Relaxed structures from a DFT study of the reaction C4H9S* + H2 → BuSH + H* at a full inhibitor layer of butanethiol (bound by BuSH → C4H9S* + ½ H2; 5.9 per nm²) on bare Mo(110)

They can include metastable forms and reference structures, such as a clean host or a free molecule. Learned potentials proposed many of the starting structures, and made any amorphous part.

A slab (C36H83Mo88S9), relaxed in r2SCAN+rVV10 with the first 44 atoms held:
216
Lattice="12.9631 0 0 -6.1003 11.8623 0 0 0 30" pbc="T T F"
Mo 6.482 0 6
Mo 9.15 0.539 6
Mo 11.819 1.078 6
Mo 1.525 1.618 6
Mo 4.194 2.157 6
Mo 6.863 2.696 6
Mo 9.532 3.235 6
Mo -0.762 3.774 6
Mo 1.906 4.314 6
Mo 4.575 4.853 6
Mo 7.244 5.392 6
Mo -3.05 5.931 6
Mo -0.381 6.47 6
Mo 2.288 7.01 6
Mo 4.957 7.549 6
Mo 7.625 8.088 6
Mo -2.669 8.627 6
Mo 0 9.166 6
Mo 2.669 9.706 6
Mo 5.338 10.245 6
Mo -4.957 10.784 6
Mo -2.288 11.323 6
Mo 0 0 8.223
Mo 2.669 0.539 8.223
Mo 5.338 1.078 8.223
Mo 8.007 1.618 8.223
Mo 10.676 2.157 8.223
Mo 0.381 2.696 8.223
Mo 3.05 3.235 8.223
Mo 5.719 3.774 8.223
Mo 8.388 4.314 8.223
Mo -1.906 4.853 8.223
Mo 0.763 5.392 8.223
Mo 3.431 5.931 8.223
Mo 6.1 6.47 8.223
Mo 8.769 7.01 8.223
Mo -1.525 7.549 8.223
Mo 1.144 8.088 8.223
Mo 3.813 8.627 8.223
Mo 6.482 9.166 8.223
Mo -3.813 9.706 8.223
Mo -1.144 10.245 8.223
Mo 1.525 10.784 8.223
Mo 4.194 11.323 8.223
Mo 11.793 1.097 10.421
Mo 1.541 1.606 10.439
Mo 6.843 2.716 10.441
Mo 1.886 4.342 10.439
Mo 4.568 4.849 10.448
Mo -3.055 5.955 10.442
Mo 2.3 6.989 10.441
Mo 7.609 8.1 10.44
Mo 2.649 9.712 10.429
Mo 5.342 10.226 10.447
Mo -4.951 10.784 10.45
Mo -2.307 11.34 10.421
Mo 0.393 11.846 10.437
Mo 9.147 0.537 10.46
Mo 4.184 2.159 10.462
Mo 9.541 3.239 10.482
Mo -0.773 3.779 10.466
Mo 7.242 5.385 10.464
Mo -0.402 6.479 10.467
Mo 4.971 7.542 10.467
Mo -2.656 8.616 10.453
Mo 0.01 9.162 10.455
Mo 6.852 11.859 12.544
Mo 5.328 1.045 12.577
Mo 7.982 1.58 12.557
Mo 0.385 2.665 12.567
Mo 3.078 3.205 12.592
Mo -1.87 4.831 12.644
Mo 6.1 6.471 12.595
Mo 8.81 6.979 12.601
Mo 1.185 8.067 12.571
Mo 3.83 8.602 12.588
Mo -3.789 9.683 12.561
Mo -1.137 10.254 12.55
Mo 4.198 11.276 12.568
Mo 5.766 3.764 12.686
Mo 8.374 4.334 12.657
Mo 0.833 5.373 12.667
Mo 3.433 5.908 12.678
Mo -1.505 7.55 12.747
Mo 6.511 9.179 12.731
Mo 1.524 10.773 12.747
Mo 2.627 0.497 12.77
Mo 10.635 2.103 12.751
S 9.268 0.703 14.395
S 3.933 1.898 14.407
S -0.997 3.399 14.397
S 0.108 9.313 14.364
S -4.903 10.933 14.386
S 5.181 8.019 14.485
S -2.864 6.564 14.601
S 7.142 3.74 14.71
S 2.19 5.248 14.706
H 6.515 0.41 15.111
H 7.282 6.019 15.577
H 2.436 7.499 15.588
H 5.197 10.045 15.747
H -2.723 8.668 15.789
H 6.507 0.348 15.857
H 0.989 0.794 15.986
H 9.297 2.429 15.996
H -0.865 5.069 16.031
C 7.001 5.055 16.009
C 2.11 6.553 16.025
C 9.213 1.35 16.133
H 3.717 3.515 16.101
C -1.032 3.998 16.15
C -3.032 7.666 16.098
C 5.046 9.009 16.064
C -5.077 11.573 16.128
C 3.762 2.428 16.187
C -0.099 9.653 16.179
H -0.778 10.509 16.2
H 5.945 5.097 16.295
H 1.058 6.649 16.314
H 8.862 7.691 16.321
H 4.004 8.901 16.376
H 1.864 10.534 16.381
H 8.202 1.142 16.49
H 2.779 2.074 16.507
H 10.907 3.853 16.499
H 6.903 11.239 16.464
H 0.985 3.481 16.635
H -0.62 8.788 16.576
H -3.004 11.385 16.646
H 11.258 0.967 16.657
H 5.836 2.232 16.67
H 8.93 4.68 16.844
H 7.034 8.696 16.793
H 4.021 6.067 16.857
H -1.178 7.022 16.964
C 1.17 9.916 16.963
C 10.258 0.81 17.078
C 4.869 1.994 17.124
C -0.007 3.404 17.092
H 1.676 8.967 17.146
C -3.983 11.155 17.086
C 7.886 4.659 17.179
C 2.976 6.099 17.19
C 6.004 8.58 17.152
H -4.012 10.071 17.232
H 4.036 11.591 17.199
H 4.844 0.908 17.267
H -0.203 2.343 17.269
C -2.227 7.131 17.267
H 7.676 3.617 17.45
H 2.708 5.067 17.448
H 5.87 7.514 17.364
H -2.56 6.12 17.515
H 0.585 11.645 18.094
H 0.177 5.227 18.211
H 7.954 6.574 18.159
H 3.149 7.987 18.204
H -2.123 9.056 18.217
H 5.922 10.454 18.199
H 1.995 1.088 18.257
H 10.267 2.593 18.274
H 4.827 3.782 18.309
C 0.836 10.597 18.293
C 1.964 0.007 18.429
C 10.128 1.517 18.429
C -0.032 4.171 18.416
C 7.723 5.535 18.414
C 2.862 6.96 18.442
C 5.81 9.391 18.431
C 4.76 2.7 18.474
C -2.306 8.016 18.506
H 6.671 5.524 18.722
H -0.07 10.145 18.712
H 9.1 1.401 18.791
H -1.047 4.141 18.832
H 1.812 7.002 18.757
H 4.78 9.27 18.783
H -5.132 11.658 18.834
H 3.771 2.517 18.908
H -3.327 7.988 18.903
H 2.902 10.853 18.901
H 6.829 2.367 19.034
H 12.13 1.074 19.127
H 1.975 3.673 19.053
H -2.075 11.599 19.05
H -0.291 7.683 19.22
H 7.811 9.141 19.219
H 9.652 5.072 19.295
H 4.778 6.437 19.3
C 1.954 10.517 19.323
C 0.957 3.65 19.448
C 11.101 1.022 19.489
C 5.83 2.262 19.465
C 6.777 9.012 19.544
C -3.082 11.485 19.458
C 8.595 5.08 19.577
C 3.725 6.454 19.589
C -1.317 7.611 19.59
H 5.703 1.214 19.748
H 0.735 2.619 19.731
H 2.093 9.49 19.669
H 6.65 7.968 19.841
H -3.195 10.445 19.772
H 4.8 11.846 19.761
H 8.334 4.067 19.891
H 3.445 5.438 19.878
H -1.48 6.58 19.912
H 1.739 11.138 20.195
H 2.947 0.249 20.35
H 11.037 1.625 20.398
H 5.797 2.86 20.379
H 0.939 4.257 20.356
H 8.49 5.738 20.443
H 6.628 9.633 20.43
H 3.635 7.092 20.472
H -1.398 8.255 20.469

A slab (C36H83Mo88S9), relaxed in r2SCAN+rVV10 with the first 44 atoms held:
216
Lattice="12.9631 0 0 -6.1003 11.8623 0 0 0 30" pbc="T T F"
Mo 6.482 0 6
Mo 9.15 0.539 6
Mo 11.819 1.078 6
Mo 1.525 1.618 6
Mo 4.194 2.157 6
Mo 6.863 2.696 6
Mo 9.532 3.235 6
Mo -0.762 3.774 6
Mo 1.906 4.314 6
Mo 4.575 4.853 6
Mo 7.244 5.392 6
Mo -3.05 5.931 6
Mo -0.381 6.47 6
Mo 2.288 7.01 6
Mo 4.957 7.549 6
Mo 7.625 8.088 6
Mo -2.669 8.627 6
Mo 0 9.166 6
Mo 2.669 9.706 6
Mo 5.338 10.245 6
Mo -4.957 10.784 6
Mo -2.288 11.323 6
Mo 0 0 8.223
Mo 2.669 0.539 8.223
Mo 5.338 1.078 8.223
Mo 8.007 1.618 8.223
Mo 10.676 2.157 8.223
Mo 0.381 2.696 8.223
Mo 3.05 3.235 8.223
Mo 5.719 3.774 8.223
Mo 8.388 4.314 8.223
Mo -1.906 4.853 8.223
Mo 0.763 5.392 8.223
Mo 3.431 5.931 8.223
Mo 6.1 6.47 8.223
Mo 8.769 7.01 8.223
Mo -1.525 7.549 8.223
Mo 1.144 8.088 8.223
Mo 3.813 8.627 8.223
Mo 6.482 9.166 8.223
Mo -3.813 9.706 8.223
Mo -1.144 10.245 8.223
Mo 1.525 10.784 8.223
Mo 4.194 11.323 8.223
Mo 9.149 0.537 10.449
Mo 11.796 1.099 10.423
Mo 1.538 1.608 10.447
Mo 6.837 2.72 10.439
Mo 1.887 4.343 10.442
Mo -3.059 5.954 10.436
Mo 7.611 8.099 10.448
Mo -2.654 8.615 10.442
Mo 2.654 9.715 10.425
Mo 5.353 10.225 10.444
Mo -2.31 11.337 10.423
Mo 0.393 11.839 10.433
Mo 4.181 2.158 10.46
Mo 9.54 3.236 10.47
Mo -0.775 3.777 10.469
Mo 4.565 4.851 10.462
Mo 7.241 5.383 10.46
Mo -0.399 6.476 10.451
Mo 2.291 6.998 10.464
Mo 4.972 7.542 10.467
Mo 0.014 9.162 10.46
Mo -4.949 10.786 10.456
Mo 0 0.012 12.544
Mo 7.986 1.59 12.545
Mo 5.337 1.021 12.562
Mo 0.37 2.672 12.582
Mo 3.057 3.209 12.579
Mo 8.383 4.336 12.637
Mo -1.88 4.822 12.617
Mo 6.114 6.467 12.594
Mo 8.808 6.976 12.616
Mo 1.156 8.08 12.588
Mo 3.84 8.607 12.574
Mo -3.766 9.694 12.555
Mo -1.123 10.233 12.574
Mo 4.213 11.277 12.56
Mo 5.754 3.743 12.709
Mo 0.826 5.38 12.662
Mo 3.427 5.932 12.707
Mo -1.516 7.528 12.697
Mo 1.549 10.79 12.746
Mo 2.655 0.514 12.783
Mo 10.62 2.094 12.759
Mo 6.513 9.185 12.759
S 9.164 0.59 14.374
S 4.116 2.035 14.387
S -1.09 3.417 14.412
S 0.193 9.527 14.445
S -4.956 10.822 14.36
S 5.156 7.938 14.458
S -2.834 6.71 14.64
S 7.205 3.813 14.716
S 2.159 5.187 14.694
H 1.415 1.87 15.169
H 7.411 6.104 15.535
H -2.608 8.929 15.604
H 2.195 7.422 15.67
H 1.438 1.823 15.915
H 5.038 9.837 15.876
H 0.135 11.435 15.851
H 4.403 3.751 15.964
C 7.103 5.158 15.987
C -2.917 7.966 16.017
H 8.82 2.135 16.118
C 4.16 2.699 16.122
C 1.981 6.425 16.064
C 4.92 8.776 16.112
C 0.031 10.374 16.098
H 0.226 0.15 16.185
C 8.961 1.052 16.161
C -1.37 3.812 16.209
H -1.551 4.888 16.185
C -5.251 11.118 16.171
H 6.052 5.239 16.28
H -3.972 8.032 16.3
H 0.929 6.394 16.366
H 3.873 8.602 16.371
H -1.003 10.203 16.407
H 8.013 0.608 16.467
H 3.129 2.645 16.477
H 10.662 3.316 16.485
H 7.115 10.275 16.506
H -3.25 11.86 16.464
H 11.051 0.964 16.645
H 6.138 2.095 16.68
H 0.719 3.783 16.693
H 9.027 4.759 16.82
H -1.005 7.468 16.84
H 2.04 10.053 16.776
H 3.941 6.107 16.865
H 6.89 8.368 16.862
C -4.001 11.278 17.011
C 10.093 0.655 17.082
C 5.123 2.052 17.09
C -0.228 3.466 17.143
H 4.877 0.995 17.236
C 7.986 4.768 17.161
C 2.901 6.016 17.202
C -2.05 7.5 17.174
C 5.852 8.319 17.212
C 1.017 9.919 17.151
H -3.563 10.295 17.191
H 4.033 11.427 17.182
H -0.163 2.381 17.273
H 0.892 8.848 17.337
H 2.751 4.952 17.414
H -2.322 6.469 17.428
H 5.672 7.267 17.444
H 7.75 3.741 17.466
H 8.1 6.709 18.081
H 1.574 1.156 18.155
H 5.269 3.864 18.23
H -1.917 9.393 18.191
H 5.743 10.228 18.188
H 0.928 11.77 18.235
C 1.775 0.096 18.343
H 9.877 2.39 18.332
H 2.838 7.877 18.28
C 5.058 2.805 18.421
H -0.393 5.227 18.355
C 7.856 5.683 18.371
C -2.166 8.355 18.43
C 9.91 1.302 18.456
C -0.392 4.141 18.502
C 2.693 6.812 18.484
C 5.682 9.172 18.469
C 0.835 10.702 18.451
H 6.81 5.7 18.7
H -5.255 11.54 18.745
H 4.03 2.769 18.802
H 1.65 6.704 18.803
H -3.21 8.362 18.763
H -0.188 10.562 18.818
H 8.932 1.017 18.857
H -1.371 3.889 18.926
H 4.673 9.025 18.868
H 3.842 0.261 18.984
H 11.986 1.153 19.058
H 7.045 2.295 19.122
H 1.692 3.937 19.062
H 9.794 5.235 19.224
H 7.725 9.051 19.177
H 2.854 10.422 19.186
H 4.667 6.474 19.318
H -0.223 7.868 19.254
C -3.225 11.816 19.387
C 10.995 0.932 19.457
C 6.014 2.283 19.484
C 0.703 3.757 19.489
C 8.745 5.252 19.529
C 1.826 10.315 19.54
C 3.619 6.372 19.61
C -1.271 7.874 19.564
C 6.711 8.885 19.553
H -3.131 10.779 19.716
H 4.865 11.729 19.698
H 5.776 1.255 19.768
H 0.646 2.698 19.751
H 8.485 4.246 19.87
H 3.453 5.324 19.87
H -1.532 6.858 19.87
H 6.653 7.851 19.9
H 1.689 9.277 19.851
H 2.672 0.567 20.267
H 10.879 1.487 20.391
H 5.972 2.896 20.387
H 0.629 4.333 20.415
H 8.657 5.929 20.381
H -1.354 8.519 20.441
H 6.568 9.537 20.418
H 1.711 10.946 20.424
H 3.468 6.969 20.513

A slab (C36H81Mo88S9), relaxed in r2SCAN+rVV10 with the first 44 atoms held:
214
Lattice="12.9631 0 0 -6.1003 11.8623 0 0 0 30" pbc="T T F"
Mo 6.482 0 6
Mo 9.15 0.539 6
Mo 11.819 1.078 6
Mo 1.525 1.618 6
Mo 4.194 2.157 6
Mo 6.863 2.696 6
Mo 9.532 3.235 6
Mo -0.762 3.774 6
Mo 1.906 4.314 6
Mo 4.575 4.853 6
Mo 7.244 5.392 6
Mo -3.05 5.931 6
Mo -0.381 6.47 6
Mo 2.288 7.01 6
Mo 4.957 7.549 6
Mo 7.625 8.088 6
Mo -2.669 8.627 6
Mo 0 9.166 6
Mo 2.669 9.706 6
Mo 5.338 10.245 6
Mo -4.957 10.784 6
Mo -2.288 11.323 6
Mo 0 0 8.223
Mo 2.669 0.539 8.223
Mo 5.338 1.078 8.223
Mo 8.007 1.618 8.223
Mo 10.676 2.157 8.223
Mo 0.381 2.696 8.223
Mo 3.05 3.235 8.223
Mo 5.719 3.774 8.223
Mo 8.388 4.314 8.223
Mo -1.906 4.853 8.223
Mo 0.763 5.392 8.223
Mo 3.431 5.931 8.223
Mo 6.1 6.47 8.223
Mo 8.769 7.01 8.223
Mo -1.525 7.549 8.223
Mo 1.144 8.088 8.223
Mo 3.813 8.627 8.223
Mo 6.482 9.166 8.223
Mo -3.813 9.706 8.223
Mo -1.144 10.245 8.223
Mo 1.525 10.784 8.223
Mo 4.194 11.323 8.223
Mo 11.795 1.098 10.422
Mo 1.541 1.605 10.442
Mo 6.839 2.719 10.439
Mo 1.885 4.343 10.443
Mo -3.059 5.954 10.438
Mo 7.61 8.097 10.445
Mo -2.659 8.618 10.45
Mo 2.654 9.713 10.427
Mo 5.348 10.226 10.443
Mo -2.304 11.337 10.421
Mo 0.394 11.843 10.435
Mo 9.149 0.539 10.453
Mo 4.184 2.159 10.461
Mo 9.542 3.235 10.475
Mo -0.775 3.776 10.468
Mo 4.565 4.85 10.452
Mo 7.241 5.385 10.463
Mo -0.4 6.475 10.458
Mo 2.289 6.996 10.46
Mo 4.97 7.541 10.467
Mo 0.013 9.162 10.46
Mo -4.948 10.785 10.452
Mo 6.859 11.857 12.549
Mo 5.339 1.038 12.573
Mo 7.981 1.59 12.554
Mo 0.38 2.665 12.573
Mo 3.075 3.205 12.591
Mo 8.383 4.333 12.644
Mo -1.88 4.819 12.625
Mo 6.106 6.468 12.595
Mo 8.812 6.975 12.614
Mo 1.162 8.078 12.588
Mo 3.835 8.601 12.58
Mo -3.778 9.687 12.561
Mo -1.122 10.236 12.567
Mo 4.214 11.281 12.563
Mo 5.756 3.765 12.696
Mo 0.826 5.376 12.673
Mo 3.428 5.918 12.685
Mo -1.514 7.527 12.701
Mo 6.512 9.178 12.727
Mo 1.543 10.786 12.739
Mo 2.641 0.503 12.771
Mo 10.629 2.095 12.762
S 9.192 0.627 14.382
S 3.989 1.918 14.395
S -1.027 3.413 14.4
S 0.193 9.519 14.438
S -4.879 10.961 14.394
S 5.184 8.008 14.474
S -2.828 6.678 14.632
S 7.161 3.81 14.714
S 2.188 5.251 14.706
H 7.352 6.106 15.525
H 2.337 7.517 15.6
H -2.645 8.897 15.607
H 5.148 10.025 15.743
H 0.145 11.443 15.821
H 1.022 0.873 15.933
C 7.075 5.155 15.986
C 2.09 6.544 16.033
C -2.893 7.916 16.021
H 8.973 2.26 16.063
H 3.973 3.575 16.055
H -1.115 4.999 16.123
C 5.062 8.982 16.062
C 0.073 10.384 16.085
C -5.06 11.657 16.113
C 9.036 1.174 16.151
C 3.915 2.49 16.162
C -1.134 3.909 16.182
H 6.031 5.214 16.31
H -3.937 7.931 16.348
H 1.046 6.567 16.361
H 4.041 8.814 16.414
H -0.944 10.188 16.434
H 6.911 11.347 16.449
H 8.06 0.811 16.479
H 2.91 2.241 16.514
H 10.837 3.606 16.524
H 11.117 0.992 16.636
H 5.974 2.102 16.599
H 0.939 3.558 16.593
H 7.09 8.776 16.718
H 2.111 10.137 16.703
H -2.996 11.478 16.658
H 9.032 4.79 16.754
H 4.058 6.208 16.809
H -0.928 7.532 16.781
C 10.146 0.742 17.081
C 4.999 1.973 17.084
C -0.029 3.399 17.083
C 8.002 4.779 17.13
C -1.964 7.488 17.142
C 6.081 8.603 17.112
C 1.105 9.968 17.108
C -3.979 11.261 17.094
H -0.133 2.322 17.25
C 3.021 6.142 17.164
H 4.031 11.517 17.212
H 4.871 0.903 17.273
H 6.01 7.532 17.323
H 1.023 8.893 17.3
H -4.012 10.182 17.269
H 7.793 3.746 17.436
H 2.851 5.087 17.407
H -2.159 6.438 17.388
H 8.122 6.716 18.06
H 1.996 1.226 18.211
H 5.11 3.816 18.176
H 0.064 5.216 18.216
H 3.01 8.027 18.205
H -1.951 9.377 18.174
H 5.946 10.468 18.171
H 0.989 11.817 18.191
H 10.024 2.521 18.282
C 7.896 5.685 18.349
C 1.952 0.151 18.413
C 9.994 1.436 18.437
C 4.967 2.752 18.4
C -0.065 4.146 18.417
C 2.854 6.969 18.433
C -2.108 8.321 18.409
C 5.88 9.399 18.4
C 0.926 10.747 18.41
H 6.859 5.688 18.708
H 8.998 1.22 18.838
H 3.969 2.667 18.846
H 1.817 6.883 18.781
H -3.14 8.241 18.77
H 4.86 9.233 18.766
H -0.088 10.58 18.79
H -5.154 11.823 18.805
H -1.061 4.04 18.865
H 7.015 2.349 18.989
H 1.99 3.747 18.975
H 12.053 1.201 19.069
H 9.863 5.239 19.14
H 2.959 10.508 19.122
H -2.103 11.784 19.099
H 4.843 6.628 19.218
H -0.113 7.98 19.178
H 7.901 9.208 19.155
C 6.01 2.303 19.415
C 0.99 3.685 19.412
C 11.047 1.037 19.46
C 8.823 5.252 19.477
C 3.804 6.538 19.542
C -1.149 7.894 19.511
C 6.875 9.055 19.498
C 1.937 10.388 19.489
C -3.12 11.655 19.477
H 5.835 1.275 19.738
H 0.826 2.65 19.717
H 4.863 11.843 19.726
H 8.576 4.244 19.823
H 3.635 5.495 19.82
H -1.318 6.853 19.799
H 6.782 8.011 19.806
H 1.822 9.352 19.814
H -3.224 10.617 19.799
H 5.996 2.939 20.302
H 0.983 4.303 20.313
H 8.761 5.926 20.335
H 2.872 0.428 20.359
H 10.948 1.62 20.378
H 3.682 7.149 20.439
H -1.263 8.512 20.405
H 6.725 9.68 20.381
H 1.824 11.028 20.368

A slab (C32H73Mo88S8), relaxed in r2SCAN+rVV10 with the first 44 atoms held:
201
Lattice="12.9631 0 0 -6.1003 11.8623 0 0 0 30" pbc="T T F"
Mo 6.482 0 6
Mo 9.15 0.539 6
Mo 11.819 1.078 6
Mo 1.525 1.618 6
Mo 4.194 2.157 6
Mo 6.863 2.696 6
Mo 9.532 3.235 6
Mo -0.762 3.774 6
Mo 1.906 4.314 6
Mo 4.575 4.853 6
Mo 7.244 5.392 6
Mo -3.05 5.931 6
Mo -0.381 6.47 6
Mo 2.288 7.01 6
Mo 4.957 7.549 6
Mo 7.625 8.088 6
Mo -2.669 8.627 6
Mo 0 9.166 6
Mo 2.669 9.706 6
Mo 5.338 10.245 6
Mo -4.957 10.784 6
Mo -2.288 11.323 6
Mo 0 0 8.223
Mo 2.669 0.539 8.223
Mo 5.338 1.078 8.223
Mo 8.007 1.618 8.223
Mo 10.676 2.157 8.223
Mo 0.381 2.696 8.223
Mo 3.05 3.235 8.223
Mo 5.719 3.774 8.223
Mo 8.388 4.314 8.223
Mo -1.906 4.853 8.223
Mo 0.763 5.392 8.223
Mo 3.431 5.931 8.223
Mo 6.1 6.47 8.223
Mo 8.769 7.01 8.223
Mo -1.525 7.549 8.223
Mo 1.144 8.088 8.223
Mo 3.813 8.627 8.223
Mo 6.482 9.166 8.223
Mo -3.813 9.706 8.223
Mo -1.144 10.245 8.223
Mo 1.525 10.784 8.223
Mo 4.194 11.323 8.223
Mo 11.801 1.083 10.447
Mo 1.534 1.598 10.437
Mo 6.851 2.726 10.424
Mo 4.572 4.862 10.441
Mo -3.053 5.955 10.439
Mo 2.286 6.99 10.444
Mo 4.962 7.543 10.447
Mo 7.614 8.097 10.441
Mo 2.638 9.719 10.428
Mo 5.342 10.224 10.428
Mo -2.307 11.322 10.42
Mo 6.463 0.002 10.469
Mo 9.141 0.541 10.457
Mo 4.193 2.166 10.469
Mo 9.546 3.238 10.492
Mo -0.774 3.77 10.475
Mo 1.913 4.309 10.486
Mo 7.258 5.386 10.451
Mo -0.394 6.471 10.453
Mo -2.658 8.617 10.458
Mo 0.008 9.168 10.47
Mo -4.96 10.773 10.453
Mo 2.678 0.527 12.635
Mo 5.314 1.057 12.58
Mo 7.955 1.595 12.552
Mo 0.343 2.634 12.61
Mo 3.095 3.233 12.647
Mo 5.748 3.758 12.638
Mo -1.864 4.818 12.646
Mo 0.822 5.388 12.649
Mo 6.116 6.465 12.589
Mo 8.805 6.987 12.618
Mo 1.162 8.076 12.602
Mo 3.808 8.593 12.568
Mo -3.821 9.698 12.599
Mo -1.139 10.261 12.6
Mo 4.222 11.265 12.561
Mo 6.838 11.801 12.593
Mo 8.392 4.331 12.652
Mo 3.448 5.923 12.655
Mo -1.516 7.522 12.693
Mo 6.481 9.133 12.652
Mo 10.609 2.065 12.766
Mo 1.531 10.801 12.762
H 1.962 2.08 13.666
S 9.149 0.545 14.358
S -1.072 3.36 14.401
S 5.18 7.933 14.421
S 0.228 9.486 14.429
S -4.681 11.128 14.434
S 2.259 5.004 14.579
S -2.819 6.605 14.612
S 7.109 3.614 14.662
H 7.341 5.87 15.555
H -2.49 8.775 15.629
H -2.162 11.495 15.591
H 2.378 7.158 15.655
H 5.054 9.885 15.746
H 1.836 1.151 15.833
C 1.906 0.084 16.045
H 9.141 2.178 16.044
C 7.101 4.903 16.005
C 2.301 6.141 16.049
C -2.748 7.801 16.049
C 5.215 8.844 16.04
H 0.251 11.269 15.995
C 9.107 1.092 16.131
H -0.752 4.916 16.123
H 5.188 1.73 16.163
C -0.94 3.842 16.178
H 7.339 8.996 16.22
C 0.251 10.186 16.155
H 3.608 2.448 16.386
H 1.101 3.255 16.407
H 6.082 4.93 16.397
H -3.765 7.848 16.445
H 11.184 0.717 16.505
H 8.115 0.821 16.501
H 1.319 6.025 16.521
H 2.35 9.953 16.548
C -2.806 11.53 16.479
H 11.036 3.69 16.619
H 9.092 4.437 16.608
H 4.373 6.097 16.566
H 4.341 8.494 16.596
H -0.709 9.905 16.586
H -0.744 7.367 16.674
C 6.489 8.678 16.835
H -4.959 11.673 16.779
C 4.406 1.911 16.906
C 0.153 3.134 16.944
H -2.856 10.51 16.87
C 10.22 0.564 17.007
H -0.047 2.059 16.992
C 3.418 5.802 17.014
C 1.392 9.739 17.038
C 8.101 4.499 17.073
C -1.759 7.31 17.09
H 6.646 7.622 17.078
H 3.469 4.718 17.159
H 1.347 8.654 17.175
H 4.013 11.348 17.154
H -1.95 6.25 17.286
H 7.855 3.493 17.434
C 3.915 0.603 17.517
H 4.819 2.579 17.667
H 6.242 10.556 17.829
H 8.459 6.445 17.914
H 4.759 0.09 17.992
C 6.424 9.514 18.109
H 10.324 2.355 18.188
H 3.104 7.565 18.201
H 1.389 11.524 18.236
H 3.193 0.8 18.317
H 0.414 4.794 18.283
C 8.168 5.45 18.263
H -1.696 9.128 18.27
C 10.206 1.28 18.36
C 0.282 3.708 18.355
C 3.234 6.491 18.362
C -1.821 8.05 18.424
H -4.402 9.73 18.394
C 1.315 10.442 18.395
H 2.387 3.262 18.616
H 7.171 5.555 18.701
H 5.554 9.203 18.7
H 9.217 1.161 18.818
H 2.304 6.138 18.821
H 0.323 10.272 18.828
H 12.272 0.869 18.887
H -0.656 3.554 18.9
H 10.153 4.869 18.918
H 5.319 6.688 18.899
H -2.818 7.923 18.856
H 3.377 10.049 18.945
H 0.235 7.647 18.988
C 7.679 9.425 18.963
C 1.44 3.104 19.137
C 11.276 0.799 19.331
H 1.31 2.026 19.261
C 9.146 4.976 19.331
C 4.401 6.263 19.311
H 7.846 8.402 19.31
C -0.771 7.545 19.405
C 2.38 9.994 19.387
H 4.573 5.195 19.473
H -0.926 6.486 19.629
H 5.015 11.62 19.617
H 8.849 4.002 19.729
H 2.215 8.962 19.703
H 7.61 10.069 19.843
H 1.524 3.546 20.132
H 11.278 1.4 20.243
H 9.204 5.677 20.167
H 4.226 6.727 20.284
H -0.799 8.094 20.348
H 2.377 10.62 20.281
